HSE06 on r2SCAN geometries gives an extra Mn atom in amorphous SiO2 (charge +1, mean over cells) (remark: the same calculation in r2SCAN missed its lab check; a learned potential made the glass) a ΔE‡ for 10 Å migration from the lowest-energy site of 0.62 eV.